formula & symmetry & system & method & remark & result \\
\hline
the gas-phase protolysis MoO2(acac)2 + CH3OH → MoO2(CH3O)(acac) + Hacac & - & Hacac: acetylacetone (enol), acac: acetylacetonate & transition-state theory with Eckart tunneling on PW6B95-D3(BJ)//ωB97X-D3(BJ) & the same calculation in ωB97M-V missed its lab check on rates; overstated, as the saddle lies below the reactants & log10 k$_{HPL}$ at 100 °C (k in cm³/molecule/s) -14.0; log10 k$_{HPL}$ at 200 °C (k in cm³/molecule/s) -14.2; log10 k$_{HPL}$ at 300 °C (k in cm³/molecule/s) -14.3; log10 k$_{HPL}$ at 400 °C (k in cm³/molecule/s) -14.3 \\
adsorbate-free Ni(111) & - & surface Ni atom (bonded to 9 Ni, and to Co of the adsorbate; 0.1 Å below the adsorbate-free surface's top heavy atom) beside the adsorbed product of the step CoCp(CO)2 → Co(C5H5)(CO)* + CO*, 1.20 nm⁻² coverage & r2SCAN ΔSCF on r2SCAN+rVV10 geometries & its lab check passed, but had no case like this; its calibration, in a metal, may not carry over; the product may have lower forms; about the mean of a spin-split line & Ni 2p3/2 binding energy (referenced to the Fermi level, calibrated to one measured line) 852.18 eV \\
hafnium(IV) oxide & Pca2$_1$, orthorhombic & Ta$_{Hf}$-Sr$_{Hf}$ complex, charge 0, spin 1/2, about C1 symmetry, nucleus: Hf with 7 O at 2.02 to 2.25 Å, 2.08 Å from the atom with the most spin & DD-PBE0 on HSE06 geometries & this charge is never the stable one; the electron may be partly the host's own; the isotropic part lacks core polarization & isotropic component of the ¹⁷⁷Hf hyperfine tensor -24.5 MHz; ¹⁷⁷Hf anisotropic hyperfine parameter b (A∥ = a + 2b) -0.82 MHz \\
initially clean Cu(110) surface with Cl at a coverage of 8.4 × 10¹⁴ cm⁻² & - & recoil ejection of Cu from the surface, θ = 0° kick along the outward normal to Cu, anchored by 7 Cu-Cu and 2 Cu-Cl bonds, 1.82 Å below the highest atom, 0.72 nm² cell, 0 K & r2SCAN molecular dynamics & this method missed its lab check on differences between elements' cohesive energies; it passes close to another atom & recoil threshold E$_{th}$, Cu removed as CuCl$_2$ 5.98 eV \\
monoclinic gallium sesquioxide & - & Ca$_{Ga}$, charge 0, spin 1/2, on the Ga site with 6 O at a mean 2.00 Å, about C1 symmetry, nucleus: Ga with 6 O at 1.93 to 2.08 Å, 3.51 Å from the atom with the most spin & hybrid DFT (HSE06) & the isotropic part lacks core polarization & Fermi contact term for ⁶⁹Ga -7.03 MHz; anisotropic part (A∥ − a$_{iso}$)/2 of the ⁶⁹Ga hyperfine interaction 0.42 MHz \\
amorphous InGaZnO_x (In/Ga/Zn molar ratio 3/1/2) & - & Zn atom (bonded to 5 O; 3.85 Å from the defect) at an O vacancy (charge 0; the missing O was bonded to 2 In, 1 Ga and 1 Zn; nearest metals In at 1.7 Å, Ga at 1.8 Å, In at 2.7 Å, Zn at 2.7 Å and Ga at 3.6 Å) & LAK on r2SCAN geometries & such values missed their lab check; a learned potential made the glass; the sign means little, as η is near 1 & ⁶⁷Zn NQCC (C_Q) 16.1 MHz \\
amorphous Ga-Zn-O with Ga:Zn = 2:1 & - & O atom (of a hydroxyl; neighbours Ga at 1.86 Å (which has 4 O), Zn at 1.93 Å (4 O); H at 1.001 Å; 1.0 Å from the defect) at interstitial H (charge +1; as a hydroxyl; nearest metals Zn at 2.3 Å, Ga at 2.4 Å, Zn at 2.6 Å, Zn at 2.8 Å and Ga at 3.1 Å), broadening of 1 eV, energy axis shifted so the ZnO peak matches experiment & LAK with a full core hole on r2SCAN geometries & such values missed their lab check; a learned potential made the glass & O K-edge absorption onset at a cross section of 0.25 Mb 533.95 eV; center of gravity of the O K-edge absorption from 528 to 548 eV 539.86 eV; photon energy of the 1st of 2 absorption maxima at the oxygen K edge 540.0 eV; E$_{peak}$ (O K-edge XAS, 2nd of 2 peaks) 546.5 eV \\
single Pt adatom at a type-A step edge (square microfacet) of Zn(0001) & - & - & r2SCAN+rVV10 & this method missed its lab check on barriers; the adatom is metastable, as it's lower once it enters or rearranges the surface; probably depends on the cell's size & activation energy for adatom hopping along the foot of the step 0.140 eV \\
[Sn(C$_2$H$_4$NO$_2$)(OH)$_5$]2- (solvent: water) & - & octahedral, singlet, ligand bound by 1 amine N; ligand, in any protonation state: glycinate & B3LYP-D4/C-PCM with 12 explicit outer waters & - & mean length of the Sn–N bonds to the ligand's amine donors 2.283 Å; Sn–O(H) bond length (avg.) 2.080 Å; number of hydrogen bonds donated to outer-sphere water molecules 5; number of H-bonds accepted from outer-shell waters 12 \\
solid Lu(C8H17N2)3 (C8H17N2 has SMILES CC[N-]C(C)=NC(C)(C)C) & - & P21/c molecular solid, 4 f.u. in each primitive cell, hypothetical packing borrowed from the analogous gadolinium compound & r2SCAN+rVV10//rev-vdW-DF2 & the same calculation in rev-vdW-DF2 missed its lab check on differences between like compounds & E$_{sub}$ (no ZPE or thermal corrections) 158.0 kJ mol⁻¹; ΔH$_{sub}$(298 K) estimated as ΔE$_{static}$ − 2RT 153.1 kJ mol⁻¹ \\
amorphous In-Ga-O with In:Ga = 3:1 & - & O atom (neighbours Ga at 1.87 Å (which has 4 O), Ga at 1.94 Å (3 O), In at 2.21 Å (6 O); 3.27 Å from the defect) at an O vacancy (charge 0; the missing O was bonded to 2 In and 2 Ga; nearest metals Ga at 1.5 Å, Ga at 1.7 Å, In at 2.5 Å, In at 2.7 Å and In at 3.6 Å) & HSE06 ΔSCF on r2SCAN geometries & not checked against measurements; a learned potential made the glass & O 1s chemical shift in binding energy, referenced to the average of all O sites in the defect-free film 0.14 eV \\
the gas-phase reaction Ga(SiH3)Cl2 → Ga(SiH3)Cl + Cl & - & - & a collision-limit estimate on PBE0-D3(BJ) & not checked against measurements & log₁₀ of the upper-bound high-pressure-limit rate coefficient in s⁻¹ at 200 °C -28.0; log₁₀ of the upper-bound high-pressure-limit rate coefficient in s⁻¹ at 300 °C -20.1; log₁₀ of the upper-bound high-pressure-limit rate coefficient in s⁻¹ at 400 °C -14.5 \\
amorphous In-Zn-O with In:Zn = 1:2 & - & Zn atom (bonded to 4 O at 1.95 to 2.02 Å), defect-free quenched configuration #4 & DFT (r2SCAN) & such values missed their lab check; a learned potential made the glass & ⁶⁷Zn NQCC (C_Q) -11.4 MHz; quadrupolar asymmetry parameter η$_Q$ 0.73 \\
Si$_3$N$_4$-covered Si(001) & - & interstitial H (charge -1; 4.6 Å into the amorphous Si3N4 from the interface; nearest its centre are H at 0.0 Å, Si at 1.4 Å and N at 2.2 Å) in a stack & PBEsol on HSE06 geometries & atoms' shifts narrowly missed their lab check; one small model of the interface & defect-induced Si 2p BE shift in the initial-state approximation (one atom, 1.4 Å from the defect center) -1.25 eV; initial-state N 1s core-electron binding energy shift (ΔCEBE) induced by the defect on one atom lying 2.2 Å from its centre, the lower in value of 2 classes at that radius -0.55 eV; defect-induced chemical shift of the nitrogen 1s binding energy (initial state, one atom, higher-valued of 2 environments at 2.2 Å from the defect centre) -0.31 eV; defect-induced N 1s BE shift in the initial-state approximation (one atom, 2.4 Å from the defect center) -0.23 eV; defect-induced N 1s core-level binding energy shift (initial-state approximation, mean of 2 atoms at 2.5 Å from the defect centre) -0.53 eV; defect-induced N 1s BE shift in the initial-state approximation (one atom, 2.6 Å from the defect center) -0.51 eV \\
Ge(100)-(2×1) slab fully I-capped at the dimers, one I per dimer atom & - & etch step (*Ge)2(*GeI)GeI + HF(g) → (*Ge)2(*GeI)GeF + HI(g) (HF replacing I), periodic surface cell, 1.28 nm² in area & rev-vdW-DF2//r2SCAN+rVV10 & r2SCAN+rVV10 missed its lab check on barriers & E$_a$ from the adsorbed state 1.07 eV; E$_{TS}$ − E$_{separated}$ reactants 0.90 eV; backward barrier from the adsorbed product state 0.72 eV \\
HfCp2Me2 adsorbed on bare Ru(0001) & - & coverage 0.99 per nm², intact & r2SCAN+rVV10 & this method missed its lab check; partly dissociated, with a bond stretched by over 18% & E$_{slab}$+ads − E$_{slab}$ − E$_{ads}$,free -3.05 eV \\
hydroxylated wurtzite ZnO(0001) with a bridging OH density of 5.6 × 10¹⁴ cm⁻² & - & O atom (in C2H7InNO; bonded to H and In) of the adsorbed product of the step O-In(NMe2)2* + H2O → O-In(NMe2)(OH)* + HNMe2 (earlier: In(NMe2)3 monomer binds at O-H and loses NMe2 as HNMe2), 0.92 nm⁻² coverage & r2SCAN on r2SCAN+rVV10 geometries & the slab has an unscreened polarization field; the product may have lower forms & ground-state Bader charge of O -1.24 e; Bader atomic charge q(O) in the core-hole final state, hole charge counted -0.74 e; adsorbate Bader electron gain in the core-hole state (overstates charge transfer) 0.29 \\
O$_2$_ad → 2 O_ad on Rh(211) with a preadsorbed Cl layer of 5.6 atoms nm⁻² & - & slab area 1.07 × 10⁻¹⁴ cm² per cell & optB88-vdW//rev-vdW-DF2 & the same calculation in rev-vdW-DF2 missed its lab check on clean surfaces' barriers; the saddle is mainly another motion than the bond's breaking & E$_a$,rev (from separately adsorbed products) 1.93 eV; difference in gas-referenced transition-state energy between the covered and clean surfaces (covered − clean) 1.12 eV \\
amorphous InGaZnO_x (In/Ga/Zn molar ratio 1/2/1) & - & O atom (bonded to 1 In, 1 Ga and 1 Zn; 3.37 Å from the defect) at interstitial H (charge -1; as a hydroxyl; nearest metals Ga at 2.3 Å, Ga at 2.3 Å, Zn at 2.8 Å, Zn at 3.0 Å and In at 3.0 Å) & HSE06 on r2SCAN geometries & such values missed their lab check; a learned potential made the glass; metals trap two of the electrons, and in HSE06 such forms are almost never as stable as charge +1; includes a lasting rearrangement of the glass & ¹⁷O NMR quadrupolar coupling parameter C_Q 5.81 MHz \\
cadmium(II) telluride & - & Hf$_{Cd}$ & hybrid DFT (HSE06) & - & no-phonon line energy for hole trapping by the defect in charge state +1 1.18 eV; reorganisation energy λ for hole capture by a centre of charge +1 0.28 eV; average phonon energy ⟨ħω⟩ for hole trapping at a defect of charge +1 17 meV; lower-bound Huang-Rhys factor for capture of a hole by the defect with charge +1 16.1; classical barrier ΔE$_b$ for non-radiative hole capture in the +1 charge state 0.74 eV; emission maximum assuming radiative hole capture by a center of charge +1 0.90 eV \\
the reaction SiBr2CH3* → SiBrCH3* + Br* on Si-terminated hexagonal MoSi2(10-11) & - & - & rev-vdW-DF2 & not checked against measurements; the surface itself rearranges & reaction energy with each species adsorbed separately -0.86 eV \\
Al-O bond breaking by OH⁻(aq) in Al$_2$O$_3$ modeled as an AlF$_2$(H$_2$O)-OAl(OH)$_2$(H$_2$O) cluster & - & 3 extra explicit H2O, [etchant] = 1 M, hydrolysis pathway & ωB97M-V/SMD//B3LYP-D4 & this method missed its lab check; the change with temperature is unreliable; the metal has fewer neighbors than in many solids, so may react far more easily than its film; the metal may hold too few waters; ωB97M-V's barriers on metals are below measured ones; forms with a further bridge, which can be much lower, were left out & Δ‡G at 80 °C (greatest increase from the reactants or any preceding local minimum) 23.0 kJ mol⁻¹; log₁₀(k$_{TST}$/s⁻¹) per bond (80 °C, [etchant] = 1 M) 9.5 \\
GaP(110) at zero adsorbate coverage & - & etch step *Ga + *PH2 + HBr(g) → *Ga-Br + PH3(g) (HBr turning PH2 into PH3; once the site has reacted with 2 HBr), periodic surface cell, 1.25 nm² in area & r2SCAN+rVV10 & the saddle covers only a later part of the step & transition-state Bader charge of the reacting P atom 0.70 e; transition-state Bader charge of the reacting Br atom -0.28 e; transition-state Bader charge of the reacting H atom 0.18 e \\
*CH$_3$I → *CH$_3$ + *I on Mo$_5$Si$_3$(110) (Si-terminated) & - & - & harmonic transition-state theory on RPBE//rev-vdW-DF2 & - & log₁₀ of the forward rate constant k$_f$ (s⁻¹) at 200 °C 5.4; log₁₀ of the forward rate constant k$_f$ (s⁻¹) at 300 °C 6.7; log₁₀ of the forward rate constant k$_f$ (s⁻¹) at 400 °C 7.7; log₁₀(k_−1/s⁻¹), reverse step, per site with θ = 1 for each reacting adsorbate, T = 300 °C -5.3; log10 of the reactive sticking coefficient at 300 °C -8.1 \\